First-principles data

| formula | symmetry | theory | energy of formation [eV/atom] |
|---|---|---|---|
| PdPt8Sn7S8 | P1 | r2SCAN | -0.5 |
| BaPdO3 | Pm-3m | r2SCAN | -1.5 |